Mg2TiGeO6 [R3, #146], neutral Ge vacancy defect, 40 atoms per supercell; LDA; total spin magnetic moment of the cell 4 Bohr magnetons; highest spin moment of any atom 0.456 Bohr magnetons
tetragonal ZrO2, (100) face, 5.4 Å thick; HSE03; calculated energy band gap 3.85 eV; vs expt.: bulk ZrO2 (tetragonal, P42/nmc): band gap 5.8 eV
CrCo3Si4 [R3], neutral Si vacancy (next to 6 Co, 1 Cr and 6 Si), 32-atom cell; PBEsol; density of states within about 0.4 eV of the Fermi energy 0.852 states/eV per atom; spin polarization near EF -6.09 %; highest spin moment of any atom 1.251 Bohr magnetons
VN [P63/mmc, #194], Mn at the vanadium position, 1/18 substitution; PBE (remark: doubtful); a 2.749 Å; unit-cell parameter c 5.276 Å; average nearest-neighbor distance at the 6-coordinate dopant site 2.057 Å; change in cell volume per atom -0.533 %
ZrSnN2Cl2, two-dimensional crystal; LAK (remark: doubtful: it includes the strain energy of another functional's geometry); formation enthalpy -1.18 eV/atom
HfSeTe [P3m1, #156], two-dimensional crystal, 1L nanosheet; optB88-vdW; density of states within about 0.2 eV of the Fermi energy 0.158 states/eV per atom
C [R-3m], sheet, 1 layer; r2SCAN+rVV10; mean nearest-neighbor separation 1.419 Å; thickness t measured between outermost atomic centres 0.000 Å; a 2.457 Å
SnWO5 [Pmc21, #26]; RPBE; electron effective mass 0.47 m0
thortveitite-type Cd2V2O7, (110) face, 16.3 Å thick; rSCAN; valence band maximum below the vacuum level 7.51 eV
Cd5ZnS2Se4 [P3m1, #156], neutral Se on the S site (site 2 of 2), pure-element reservoirs, 36-atom supercell; PBE (remark: doubtful: it includes the strain energy of another functional's geometry); defect formation energy 0.17 eV
CaCu2ZrSn2 [R3m, #160], (11-20) face, 4.5 Å thick; PBE; valence band maximum below the vacuum level 3.65 eV
BiSbSeTe2 [Cm, #8]; PET-OMat-S (machine-learned potential); volume 34.5 Å³/atom
La4Mn2FeCoSn4 [I-42m, #121]; PBE; magnetization M 0.85 μB per atom
GeSi3C3Sn [P3m1], (11-20) surface, 6.7 Å film; LDA; mean nearest-neighbor separation 1.918 Å; film thickness measured between the outermost atomic centers 6.896 Å; shortest interatomic contact 1.753 Å
HfSnS2Se2 [Pm], sheet, 2 layers; PBE+D3(BJ) (remark: doubtful); work function φ 6.00 eV
Sn2SiGe3 [P3m1, #156], neutral Si vacancy defect (next to 4 Sn), 36 atoms per supercell; WC (remark: doubtful); total spin magnetic moment of the cell 0.146 Bohr magnetons; highest spin moment of any atom 0.023 Bohr magnetons
MnB2 [P6/mmm], neutral B vacancy, 24-atom cell, B-rich; PBEsol; defect formation energy 0.58 eV
LiPN2 [I-42d], neutral N-on-P antisite, 32-atom cell; PBE; mean radial shift ⟨Δr⟩ of the defect's first neighbours (negative if inward) -0.145 Å; largest host-atom relaxation distance 0.149 Å
Pt3Ge [C2/m], (010) surface, 3.9 Å film; PBE; work function φ 5.20 eV
KMo3Te3 [P63/m, #176], (0001) face, 11.4 Å thick; PBE (remark: doubtful: it includes the strain energy of another functional's geometry); specific surface energy 0.74 J m-2
CoPd [R-3m, #166], (11-20) face, 9.2 Å thick; MACE-MPA-0 (machine-learned potential); specific surface energy 1.67 J m-2
NaIn [Pm-3m, #221], (110) face, 13.4 Å thick; PBE; density of states within about 0.2 eV of the Fermi energy 0.526 states/eV per atom
stannite CuZn2GaSe4 [I-42m, #121]; PBE; calculated largest energy gap near the Fermi level 0.624 eV; calculated gap between the highest occupied and lowest unoccupied levels 0.624 eV
Ge4P2BrCl, Se at the Cl position in a sheet, 1/4 substitution; PBEsol (remark: doubtful); work function φ 5.38 eV